Simulation summary

| Crystal | System | Functional | Remark | Bond length O-P [Å] | Hydrogen-bond length from H to its acceptor (accepted from O) [Å] | Height above the adsorbate-free surface's top heavy atom [Å] |
|---|---|---|---|---|---|---|
| silylated SiO₂ (α-cristobalite, (101) face) with 2.4 –OSi(CH₃)₃ and 2.4 residual OH per nm² | O atom (in a molecule with no bond to the surface; bonded to P; accepting an H bond from O) of intact adsorbed BuPO3H2, adsorbate coverage of 0.61 per nm² | r2SCAN+rVV10 | one of several forms of this termination | 1.49 | 1.60 | -1.9 |